First-principles data

At the r2SCAN+rVV10 level, AgAlS2 (R3m) shows a density of 4.53 g/cm³, an energy above competing phases of 69 meV/atom and a cohesive energy of 4.10 eV/atom. Experimentally, AgAlS2 (chalcopyrite, I-42d) has a density of 3.94 g/cm³.
According to r2SCAN+rVV10, RbNaS (P4/nmm) has a density of 2.86 g/cm³, an energy above competing phases of -48 meV/atom and a cohesive energy of 2.98 eV/atom.
At the r2SCAN meta-GGA level, KNa2As (Fm-3m) shows a density of 2.70 g/cm³, an energy above competing phases of 19 meV/atom and a cohesive energy of 1.98 eV/atom.
According to r2SCAN+rVV10, Sn2GeBr6 (R-3m) has a density of 4.54 g/cm³, an energy above competing phases of 50 meV/atom and a cohesive energy of 2.90 eV/atom.